Computed values

wz-Ga₀.₇₅Sc₀.₂₅N with a cation-site La concentration of 2.08% (σ = 0, single SQS configuration, Ga₃₅Sc₁₂LaN₄₈) was studied in DFT-r2SCAN (remark: the same calculation in r2SCAN+rVV10 missed its lab check), where its electronic dielectric constant in the basal plane equals 5.77 and its high-frequency dielectric constant parallel to the c axis equals 5.90.